DFT results

With r2SCAN meta-GGA, we obtain for a Zn atom (bonded to 3 O; 3.52 Å from the defect) at an O vacancy holding two H (charge +2; as one H on metal and a hydroxyl; the missing O was bonded to 4 Zn; nearest metals Zn at 1.9 Å, Zn at 1.9 Å, Zn at 2.3 Å, Zn at 2.9 Å and Zn at 3.1 Å) in amorphous gallium-zinc oxide (1:5 Ga:Zn) (remark: such values missed their lab check; a learned potential made the glass) a ⁶⁷Zn NMR quadrupolar coupling parameter C_Q of 52.2 MHz and a quadrupole asymmetry parameter η of 0.27.

Calculations on a Zn atom (bonded to 4 O; 2.51 Å from the defect) at an O vacancy (charge +2; the missing O was bonded to 4 Zn; nearest metals Zn at 1.9 Å, Zn at 2.2 Å, Zn at 2.5 Å, Zn at 2.5 Å and Zn at 3.3 Å) in amorphous indium-zinc oxide (1:5 In:Zn) with LAK on r2SCAN geometries (remark: such values missed their lab check; a learned potential made the glass) yield a ⁶⁷Zn NMR quadrupolar coupling parameter C_Q of -16.6 MHz.

With r2SCAN meta-GGA, we obtain for a Zn atom (bonded to 4 O at 1.94 to 2.06 Å) in amorphous indium-zinc oxide (1:2 In:Zn) (quenched sample no. 5, free of defects) (remark: such values missed their lab check; a learned potential made the glass) a ⁶⁷Zn NMR quadrupolar coupling parameter C_Q of 38.7 MHz and a quadrupole asymmetry parameter η of 0.26.